Formula & Symmetry & Case & Theory & Remark & EA [eV] \\
\hline
Hf3Zr2S2Se8 & Cm & sheet, 2 layers & HSEsol+SOC & - & 5.0 \\
ordered W$_{0.4}$Mo$_{0.6}$S$_{1.8}$Se$_{0.2}$ & - & isolated sheet & r²SCAN+D3(BJ)-ATM & doubtful & 4.2 \\
magnesium lutetium titanium oxide MgLu$_{2}$TiO$_{6}$ & P2$_{1}$/c & (010) surface, 5.5 Å film & r2SCAN & - & 2.3 \\
magnesium boronitride (Mg$_{3}$BN$_{3}$) & P4/mmm & (110) surface, 10.9 Å film & HSE06 & - & 2.8 \\
InAlBP$_{3}$ & Imm2 & (010) surface, 7.4 Å film & HSE06 & - & 4.7 \\
hafnium platinum selenide Hf$_{3}$Pt$_{2}$Se$_{10}$ & C2/m & isolated sheet, 1 layer & rVV10 & - & 4.8 \\
GaTeSiAs & P3m1 & isolated sheet, 4 layers & r²SCAN+D3(BJ) & doubtful & 5.1 \\
Mg$_{2}$SeI$_{2}$ & P$\bar{3}$m1 & isolated sheet, 3 layers & HSE06+D3 & - & 3.3 \\